{"compound": "BiAlSr2O6", "space_group": "I4/m", "method": "AK13", "mean clamped-ion dielectric constant": 4.197, "directionally averaged long-wavelength refractive index": 2.049}
{"compound": "barium fluorotitanate", "space_group": "R-3m", "method": "DFT-PBEsol", "mean clamped-ion dielectric constant": 2.695, "directionally averaged long-wavelength refractive index": 1.642, "signed birefringence (nε − nω)": 0.049}
{"compound": "ordered AlAs0.5Sb0.5", "space_group": "P-4m2", "method": "DFT-PBEsol", "remark": "doubtful", "mean clamped-ion dielectric constant": 11.30, "directionally averaged lattice thermal conductivity κL at 300 K [W/(m·K)]": 37.52, "phonon thermal conductivity κph in the plane normal to c at 300 K [W/(m·K)]": 38.82, "lattice thermal conductivity parallel to c (300 K) [W/(m·K)]": 34.92, "lattice thermal conductivity (κxx + κyy + κzz)/3 at 300 K with one isotope per element [W/(m·K)]": 38.13, "directionally averaged long-wavelength refractive index": 3.362}
{"compound": "ZnBeTe2", "space_group": "Pmc2_1", "method": "PBEsol+D3(BJ)", "mean clamped-ion dielectric constant": 8.124, "directionally averaged long-wavelength refractive index": 2.850}